gas-phase dissociative ionization e⁻ + Hf(NMe2)(OH)2 → Hf(OH)2 + NMe2⁺ (rearranged) + 2 e⁻ | B2GP-PLYP-D3(BJ)//ωB97X-D3(BJ) (remark: not checked against measurements) | minimum energy thermochemically required for the reaction at 0 K: 9.57 eV
electron-induced loss of a singly charged fluorine cation from gas-phase MoF5(NiPr2) leaving neutral MoF4(NiPr2) and 2 free electrons | r2SCAN-D4//ωB97X-D3(BJ) (remark: not checked against measurements) | minimum energy thermochemically required for the reaction at 0 K: 21.29 eV